DFT results

At the vdW-DF-C09 level, hexagonal GeS (P6_3mc, #186) shows a total energy with respect to the NaCl-type structure of 215.8 meV/atom.
According to rev-vdW-DF2, orthorhombic GeSe has a total energy with respect to the NaCl-type structure of -2.64 meV/atom.
According to MACE-MPA-0 (machine-learned potential), NiAs-type MgS (P6_3/mmc, #194) has a total energy with respect to the NaCl-type structure of 27.69 meV/atom.
At the vdW-DF-C09 level, B2 AgBr shows a total energy with respect to the NaCl-type structure of 70.11 meV/atom.